Calculated properties

Calculations on Zr8Co2Pt [C2/m] with DFT (r2SCAN) yield a Drude plasma frequency of 2.21 eV, a √⟨v_F²⟩ of 2.13 ×10⁵ m/s, an electrical resistivity times electron MFP of 23.7 ×10⁻¹⁶ Ω m², a lowest free-carrier plasma energy of 2.01 eV, a largest principal plasma frequency of 2.49 eV and a resistivity–mean free path product along the best axis of 20.6 ×10⁻¹⁶ Ω m². With DFT (r2SCAN), we obtain for MgAg$_5$ [P-62m, hexagonal] a bulk modulus B$_0$ of 93 GPa.